Calculated properties

CTe2 (P4_12_12, tetragonal) (at a pressure of 2 GPa) was studied in HSE06 hybrid DFT, where its calculated VBM–CBM gap equals 0.36 eV.
Within rev-vdW-DF2, CNH6F (R3m, rhombohedral) is found to have a calculated VBM–CBM gap of 5.95 eV.